Computed values

* monoclinic zirconium dioxide [P2_1/c], F incorporated on the O sublattice, charge 0, spin 1/2, on the O site with 3 Zr at a mean 2.09 Å, about C1 symmetry, nucleus: Zr with 7 O at 2.06 to 2.25 Å, 3.41 Å from the atom with the most spin: PBEsol on HSE06 geometries (remark: hardly checked against measurements for such a metal; the orbital term is left out, and may be large; the isotropic part lacks core polarization) ⁹¹Zr dipolar hyperfine term T (A∥ = a_iso + 2T) 1.48 MHz